Within MACE-MPA-0 (machine-learned potential), the (010) surface plane of double perovskite Ca2AlNbO6 (slab thickness = 8.1 Å) is found to have a surface energy γ of 1.2 J/m^2.

Within DFT (PBEsol), the (110) surface plane of SnTe2 (tin telluride) in Pa-3 (slab thickness = 10.6 Å) is found to have a surface energy γ of 0.2 J/m^2.

Within DFT (PBEsol), the (110) surface plane of Ca3SnSe4 (calcium tin selenide) in P4/mmm (slab thickness = 8.8 Å) is found to have a surface energy γ of 0.4 J/m^2.

Within optPBE-vdW, the (010) surface of RhPtGe2 in Pmn21 (16.6 Å film) (remark: doubtful: it includes the strain energy of another functional's geometry) is found to have a surface energy γ of 1.8 J/m^2.

Within vdW-DF, the (101) surface plane of MoSi2-type Au2Al in I4/mmm (slab thickness = 12.4 Å) (remark: doubtful: it includes the strain energy of another functional's geometry) is found to have a surface energy γ of 1.0 J/m^2.

Within PET-OMat-S (machine-learned potential), the (101) surface plane of intermetallic V3Cr2Ru in P4/mmm (slab thickness = 8.3 Å) is found to have a surface energy γ of 3.1 J/m^2.

Within r2SCAN+SOC, the (100) surface plane of intermetallic RhPt3 in I4/mmm (slab thickness = 7.8 Å) (remark: doubtful: it includes the strain energy of another functional's geometry) is found to have a surface energy γ of 2.2 J/m^2.

Within hybrid DFT (HSE06), the (001) surface of Ni2Al5 in C2/c (16.5 Å film) (remark: doubtful: it includes the strain energy of another functional's geometry) is found to have a surface energy γ of 1.7 J/m^2.

The (110) surface of HfZr3Au2 in P4mm (6.9 Å film) was studied in DFT-LDA (remark: doubtful: it includes the strain energy of another functional's geometry), where its surface energy γ equals 2.2 J/m^2.

Within PET-OMAD-S (machine-learned potential), the (010) surface plane of Pb2SeTe in C2/m (slab thickness = 11.1 Å) is found to have a surface energy γ of 0.4 J/m^2.

The (110) surface plane of intermetallic MgNi2Al in Fm-3m (slab thickness = 6.2 Å) was studied in DFT-LDA (remark: doubtful: it includes the strain energy of another functional's geometry), where its surface energy γ equals 1.9 J/m^2.

Within DFT (r2SCAN), the (10-10) surface plane of intermetallic Sc3RuCo2Sn3 in P-62m (slab thickness = 12.8 Å) (remark: doubtful: it includes the strain energy of another functional's geometry) is found to have a surface energy γ of 1.6 J/m^2.